When interstitial He in Zr5Sn2Si [Cmcm] is calculated with r²SCAN, the E<sub>b</sub> of one added He atom is -1.81 eV, the ΔV on adding one He atom is 4.8 Å3 and the difference in total cell magnetic moment (with minus without one interstitial He atom) is 0.00 μB.
When the He interstitial (He<sub>i</sub>) in Nb<sub>5</sub>GaSn<sub>2</sub> [No. 140] is calculated with r²SCAN, the E<sub>b</sub> of one added He atom is -3.32 eV, the ΔV on adding one He atom is 7.2 Å3 and the difference in total cell magnetic moment (with minus without one interstitial He atom) is 0.00 μB.
We ran r²SCAN on the He interstitial (He<sub>i</sub>) in TiPtAl<sub>5</sub> [No. 123] and found that its E<sub>b</sub> of one added He atom is -1.39 eV, its ΔV on adding one He atom is 3.8 Å3 and its difference in total cell magnetic moment (with minus without one interstitial He atom) is 0.00 μB.
We ran r²SCAN on the He interstitial (He<sub>i</sub>) in NbNiGe [No. 62] and found that its E<sub>b</sub> of one added He atom is -3.83 eV, its ΔV on adding one He atom is 7.8 Å3 and its difference in total cell magnetic moment (with minus without one interstitial He atom) is 0.00 μB.